First-principles data

| Compound | Space group | System | Method | V/N [Å3/atom] |
|---|---|---|---|---|
| Mg<sub>4</sub>GeSe<sub>5</sub> | I4/m | - | vdW-DF2 | 22.9 |
| HfTi<sub>2</sub>In | Pmmm | - | PET-MAD-S 1.6 (machine-learned potential) | 19.5 |
| K4Na2AsBi | P-6m2 | - | HSE06 | 36.2 |
| K<sub>2</sub>NaSbS<sub>2</sub>Se<sub>2</sub> | Fmm2 | - | PET-OMAD-S+D3(BJ) (machine-learned potential) | 25.4 |
| Nb<sub>2</sub>Pt | I4/mcm | -1.6% biaxial strain parallel to (001) | PET-MAD-S 1.6 (machine-learned potential) | 17.4 |
| Sc2CuGa3 | P3m1 | - | PBEsol | 16.8 |
| Sn<sub>2</sub>PtS<sub>4</sub>Se<sub>2</sub> | C2/m | -1% biaxial strain parallel to (100) | rev-vdW-DF2 | 22.8 |
| β-Ag<sub>2</sub>CdI<sub>4</sub> | I-42m | - | B3LYP+SOC | 43.5 |